First-principles data

Task: estimate the GGA-PBEsol result for the (010) surface plane of TlCuTiTe₃ (P2₁/m) (7.8 Å film).
Answer: surface energy 0.40 J/m²